Simulation summary

Ti₂ZrSe₅Te in P3m1, +1.5% biaxial strain parallel to (0001)
functional: HSE06
remark: doubtful: the average over energy may be far from the value at the Fermi level itself, and can even change the other way
DOS near E_F (about ±0.2 eV): 0.148 states/eV per atom

WMn₂AlB₄ in Pmmm, using the CrMn₂AlB₄ cell parameters
functional: LDA
DOS near E_F (about ±0.2 eV): 0.607 states/eV per atom
degree of spin polarisation around E_F: 37.71 %
largest local magnetic moment (spin contribution): 0.592 μB

ordered Mn₃Si₀.₅Ge₀.₅C in I4̄2m
functional: PBEsol
remark: doubtful
DOS near E_F (about ±0.2 eV): 0.542 states/eV per atom
degree of spin polarisation around E_F: 10.13 %
largest local magnetic moment (spin contribution): 1.510 μB

Au₃Ga in Immm
functional: PBEsol
DOS near E_F (about ±0.2 eV): 0.232 states/eV per atom
average Fermi velocity: 8.616 10⁵ m/s

ordered Ga₂S₀.₅Se₂.₅ in C2/m
functional: HSE06
DOS near E_F (about ±0.2 eV): 0.043 states/eV per atom

VCuZn2 in P4/mmm
functional: PBEsol
remark: not the ground state
DOS near E_F (about ±0.2 eV): 0.814 states/eV per atom
average Fermi velocity: 2.977 10⁵ m/s
degree of spin polarisation around E_F: -30.30 %
isotropic shear modulus μ (Hill approximation): 61.10 GPa
Young's modulus E in the Hill approximation: 158.5 GPa
elastic stiffness c11: 175.5 GPa

CrRuFe₂P₄ in Pm
functional: HSE06
DOS near E_F (about ±0.2 eV): 0.218 states/eV per atom
degree of spin polarisation around E_F: 5.21 %
largest local magnetic moment (spin contribution): 2.449 μB

NbW₂Re₄ in I4mm
functional: LDA
DOS near E_F (about ±0.2 eV): 0.865 states/eV per atom

Au2AgIn2Sn in R3m, -1.2% biaxial strain in the (0001) plane
functional: mTASK
DOS near E_F (about ±0.2 eV): 0.301 states/eV per atom

CaAu₅Si₂ in Immm, +1% strain along [010], no Poisson relaxation
functional: r2SCAN+SOC
DOS near E_F (about ±0.2 eV): 0.303 states/eV per atom

ZrIr2Au in P4/mmm
functional: LAK
DOS near E_F (about ±0.2 eV): 0.769 states/eV per atom
average Fermi velocity: 3.254 10⁵ m/s

Hf₃SiC in Cmcm, -2.4% biaxial strain parallel to (001)
functional: mTASK
DOS near E_F (about ±0.2 eV): 0.441 states/eV per atom

Mn₅Co in P6̄2m, shear strain of +4.5% between the [0001] and [112̄0] directions
functional: WC
DOS near E_F (about ±0.2 eV): 1.275 states/eV per atom

Ta₂AuNiCu₂In₂ in P4̄m2
functional: BLYP
DOS near E_F (about ±0.2 eV): 0.556 states/eV per atom

Sc₂MnGa in P4/mmm
functional: r2SCAN
DOS near E_F (about ±0.2 eV): 0.790 states/eV per atom
average Fermi velocity: 3.245 10⁵ m/s
degree of spin polarisation around E_F: -36.71 %
isotropic shear modulus μ (Hill approximation): 43.56 GPa
Young's modulus E in the Hill approximation: 109.2 GPa
elastic stiffness c11: 105.1 GPa

Al₄Ru₂CoCu in Amm2, using the Ti₄Ru₂CoCu cell parameters
functional: PBEsol
DOS near E_F (about ±0.2 eV): 0.327 states/eV per atom
degree of spin polarisation around E_F: 6.03 %
largest local magnetic moment (spin contribution): 0.237 μB